DFT (r2SCAN) predicts that Ca2TeF2 [I4/mmm, No. 139] has an enthalpy of formation of -3.27 eV/atom. DFT (r2SCAN) predicts that Nb12PtIn3 [Pmmm, No. 47] has an enthalpy of formation of -0.16 eV/atom. DFT (r2SCAN) predicts that La5RhSi2 [Pnma, No. 62] has an enthalpy of formation of -0.70 eV/atom. DFT (r2SCAN) predicts that Ti3Cu4Sn4 [Immm, No. 71] has an enthalpy of formation of -0.07 eV/atom. DFT (r2SCAN) gives Cu3Ga4Se8 [P-4, No. 81] an enthalpy of formation of -0.57 eV/atom. r²SCAN+U predicts that LiCr2SbO6 [R3] has an enthalpy of formation of -2.11 eV/atom. DFT (r2SCAN) predicts that YAgSn [P63mc, No. 186] has an enthalpy of formation of -0.67 eV/atom. DFT (r2SCAN) predicts that Ce8VS17 [C2/m, No. 12] has an enthalpy of formation of -2.00 eV/atom.